Simulation summary

DFT-r2SCAN gives an O atom (bonded to 1 In, 1 Ga and 1 Zn; 3.65 Å from the defect) at interstitial H (charge +1; as a hydroxyl; nearest metals Ga at 2.4 Å, Ga at 2.6 Å, In at 2.7 Å, In at 2.8 Å and In at 2.8 Å) in amorphous InGaZnO4 (remark: such values missed their lab check; a learned potential made the glass) a ¹⁷O quadrupole coupling constant (C_Q) of 5.46 MHz and an EFG asymmetry parameter η of 0.75.